Simulation summary

Within r2SCAN+rVV10//rev-vdW-DF2, the reaction Ir(MeCp)(chd)* → Ir(chd)* + (MeCp)* on Ir(211) precovered with 5.5 H per nm² (1.82 nm² cell, chd: 1,3-cyclohexadiene) (remark: the same calculation in rev-vdW-DF2 missed its lab check on clean surfaces' barriers; an adsorbate's ring lies on the surface, and has nearly left its metal) is found to have an E$_{TS}$ − E$_{IS}$, with the adsorbed reactant as initial state of 0.12 eV.